r²SCAN gives Ta substituting for W (next to 5 S and 1 Te) in a sheet of W2S3Te (1 in 12) a lattice constant a of 3.292 Å, a lattice constant b of 5.670 Å, a height between the outermost atoms of 3.500 Å, a mean distance from the doped site to its 6 nearest neighbours of 2.511 Å and a change in area per atom of 1.334 %.

r²SCAN predicts that AgCu7 (space group Cmmm) has a lattice constant a of 5.202 Å, a lattice constant b of 10.39 Å and a lattice constant c of 3.612 Å.

r²SCAN gives Cu substituting for Ni (site 1 of 3) in Zr8Ni3Au (space group C222) (1 in 9) a lattice constant a of 5.251 Å, a lattice constant b of 9.418 Å, a lattice constant c of 9.265 Å, a mean distance from the doped site to its 10 nearest neighbours of 2.766 Å and a change in volume per atom of 0.254 %.

r2SCAN+rVV10 gives NbSnPt2S8 (space group C2/m) a lattice constant a of 22.81 Å, a lattice constant b of 3.535 Å and a lattice constant c of 6.280 Å.

r²SCAN predicts that tetragonal WRuCo2 (space group P4/mmm) has a lattice constant a of 3.645 Å and a lattice constant c of 3.691 Å.

r²SCAN gives monoclinic Sr3Zn2Al7 (space group C2/m) a lattice constant a of 10.01 Å, a lattice constant b of 5.781 Å and a lattice constant c of 9.495 Å.

GGA-PBEsol predicts that orthorhombic LuNi2Al5 (space group Immm) has a lattice constant a of 3.822 Å, a lattice constant b of 7.112 Å, a lattice constant c of 9.252 Å, a density of 5.643 g/cm³, a mean distance to the nearest neighbour of 2.430 Å and a mean distance from Lu to its 20 nearest neighbours of 3.331 Å.

r²SCAN predicts that La_{Ba} (site 2 of 2) in rhombohedral Ba4TiRu3O12 (space group R-3m) (1 of 8 replaced) has a lattice constant a of 5.712 Å, a lattice constant c of 28.30 Å, a mean distance from the doped site to its 12 nearest neighbours of 2.808 Å and a change in volume per atom of -1.057 %.

r²SCAN predicts that Sn substituting for Al (next to 10 Al and 3 Co) in Co2Al5 (space group P63/mmc) (1 in 20) has a lattice constant a of 7.682 Å, a lattice constant c of 7.535 Å, a mean distance from the doped site to its 13 nearest neighbours of 2.867 Å and a change in volume per atom of 1.875 %.

r²SCAN predicts that Al_{Ga} in tetragonal CrPt6Ga (space group P4/mmm) (1 of 4 replaced) has a lattice constant a of 3.906 Å, a lattice constant c of 7.790 Å, a mean distance from the doped site to its 12 nearest neighbours of 2.748 Å and a change in volume per atom of -0.166 %.

r2SCAN+D3(BJ) gives Cl substituting for Se (site 1 of 5) in Hf4TaSe10 (space group P-3m1) (1 in 40) a lattice constant a of 3.692 Å, a lattice constant c of 31.07 Å, a mean distance from the doped site to its 3 nearest neighbours of 2.657 Å and a change in volume per atom of -0.449 %.

HSE06 predicts that a freestanding sheet of CrSeBr has a lattice constant a of 3.616 Å, a lattice constant b of 5.036 Å and a height between the outermost atoms of 5.680 Å.

r²SCAN gives In_{Ga} (site 2 of 5) in orthorhombic Ga5AlAs4Sb2 (space group Pmm2) (1 of 10 replaced) a lattice constant a of 4.153 Å, a lattice constant b of 4.151 Å, a lattice constant c of 17.56 Å, a mean distance from the doped site to its 4 nearest neighbours of 2.685 Å and a change in volume per atom of 1.861 %.

r²SCAN predicts that Ta_{Zr} in tetragonal Zr2TiSn (space group P4/mmm) (1 of 16 replaced) has a lattice constant a of 4.285 Å, a lattice constant c of 4.499 Å, a mean distance from the doped site to its 12 nearest neighbours of 3.032 Å and a change in volume per atom of -0.968 %.

GGA-PBEsol predicts that Si_{Sb} in cubic U3Pd3Sb4 (space group I-43d) (doped with 6.25% silicon) has a lattice constant a of 9.554 Å, a mean distance from the doped site to its 3 nearest neighbours of 2.529 Å and a change in volume per atom of -1.028 %.

r²SCAN predicts that C_{N} (site 1 of 2) in monoclinic Zr2Ti3RuN6 (space group C2/m) (doped with 4.17% carbon) has a lattice constant a of 5.344 Å, a lattice constant b of 9.267 Å, a lattice constant c of 5.384 Å and a change in volume per atom of 0.261 %.

GGA-PBEsol predicts that trigonal PbSn2S3 (space group P-3m1) has a lattice constant a of 4.091 Å, a lattice constant c of 10.03 Å, a density of 6.176 g/cm³, a mean distance to the nearest neighbour of 2.881 Å and a shortest distance between two atoms of 2.869 Å.

r²SCAN gives Y_{Hf} (site 2 of 3) in a sheet of Hf3TiS4Se4 (1 of 9 replaced) a lattice constant a of 3.675 Å, a lattice constant b of 12.71 Å, a height between the outermost atoms of 3.296 Å, a mean distance from the doped site to its 6 nearest neighbours of 2.780 Å and a change in area per atom of 0.622 %.

r²SCAN gives orthorhombic Si5Ge3Sn2 (space group Imm2) a lattice constant a of 4.046 Å, a lattice constant b of 4.049 Å and a lattice constant c of 28.78 Å.

r²SCAN gives rhombohedral BaZn2Al (space group R-3m) a lattice constant a of 4.419 Å and a lattice constant c of 17.82 Å.

r²SCAN predicts that In substituting for Cd (site 2 of 5) in Cd5ZnS5Te (space group Cm) (10% In) has a lattice constant a of 15.49 Å, a lattice constant b of 4.199 Å, a lattice constant c of 9.998 Å and a change in volume per atom of 1.442 %.

r²SCAN gives Ir_{Co} (site 1 of 2) in orthorhombic Co2NiCuAl4 (space group Pmm2) (1 of 8 replaced) a lattice constant a of 2.840 Å, a lattice constant b of 4.088 Å, a lattice constant c of 8.216 Å, a mean distance from the doped site to its 8 nearest neighbours of 2.540 Å and a change in volume per atom of 1.372 %.

GGA-PBEsol predicts that orthorhombic RuAg6Pd2 (space group Immm) has a lattice constant a of 4.020 Å, a lattice constant b of 8.363 Å, a lattice constant c of 8.470 Å, a density of 11.21 g/cm³, a mean distance to the nearest neighbour of 2.759 Å and a mean distance from Pd to its 12 nearest neighbours of 2.821 Å.

r²SCAN gives Mo_{Rh} in tetragonal La2IrRhP2O2 (space group P-4m2) (1 of 4 replaced) a lattice constant a of 4.037 Å, a lattice constant c of 8.603 Å, a mean distance from the doped site to its 4 nearest neighbours of 2.340 Å and a change in volume per atom of 0.703 %.

r²SCAN predicts that cubic LiBr (space group F-43m) has a lattice constant a of 5.848 Å.

r²SCAN predicts that Y_{Ba} (8-fold site) in tetragonal Ba2Sc2O5 (space group P4/mmm) (1 of 8 replaced) has a lattice constant a of 4.126 Å, a lattice constant c of 8.060 Å, a mean distance from the doped site to its 8 nearest neighbours of 2.497 Å and a change in volume per atom of -3.272 %.

rVV10 gives monoclinic Sn3Ge5Se5Te3 (space group Pm) a lattice constant a of 9.261 Å, a lattice constant b of 4.175 Å and a lattice constant c of 11.81 Å.

r²SCAN predicts that monoclinic Y2Pt3ZnCd2 (space group Cm) has a lattice constant a of 8.002 Å, a lattice constant b of 4.611 Å, a lattice constant c of 8.713 Å, a density of 10.88 g/cm³, a mean distance to the nearest neighbour of 2.762 Å and a mean distance from Zn to its 11 nearest neighbours of 2.929 Å.

r²SCAN predicts that Ru_{W} (next to 8 W) in cubic FeW3 (space group Fm-3m) (1 of 24 replaced) has a lattice constant a of 6.203 Å, a mean distance from the doped site to its 8 nearest neighbours of 2.683 Å and a change in volume per atom of -0.637 %.

r²SCAN predicts that hexagonal Y6FeIn2 (space group P-62m) has a lattice constant a of 8.609 Å and a lattice constant c of 3.940 Å.

r²SCAN predicts that Ag_{Au} in tetragonal Fe2RhAu (space group P4/mmm) (1 of 8 replaced) has a lattice constant a of 3.883 Å, a lattice constant c of 3.724 Å, a mean distance from the doped site to its 12 nearest neighbours of 2.709 Å and a change in volume per atom of -0.071 %.

r²SCAN gives Se_{Sb} in rhombohedral Sr2SbBr (space group R-3m) (1 of 7 replaced) a lattice constant a of 4.755 Å, a lattice constant c of 22.15 Å, a mean distance from the doped site to its 6 nearest neighbours of 3.173 Å and a change in volume per atom of -2.559 %.